Computed values

[RPBE//rev-vdW-DF2] BH3(ads) → BH2(ads) + H(ads) on acetylacetonate-covered Mo(321) (1.8 ligands/nm²), 1.67 nm² cell, acac: acetylacetonate (remark: the layer has a lower arrangement that the search missed; the clean surface's cell may differ in width): transition-state energy relative to that on the clean surface, both referenced to the gas phase = -0.11 eV
[rev-vdW-DF2] HCOOH* → CHOH* + O* step on an Ru(0001) slab with 1.3 chd per nm² already adsorbed, 1.59 nm² cell, chd: 1,3-cyclohexadiene (remark: this method missed its lab check on clean surfaces' barriers; the search may have missed a lower arrangement of the layer; the clean surface's cell may differ in width): transition-state energy relative to that on the clean surface, both referenced to the gas phase = 0.12 eV